First-principles data

HSE06 predicts that a Zr_Al center in α-alumina (space group R-3c) (charge 0, spin 1/2, about C1 symmetry, nucleus: Al with 6 O at 1.84 to 2.01 Å, 3.5 Å from the atom with the most spin) (remark: the isotropic part lacks core polarization) has an isotropic ²⁷Al hyperfine coupling a of 24.9 MHz and an axial ²⁷Al hyperfine coupling b (A∥ = a + 2b) of 1.41 MHz.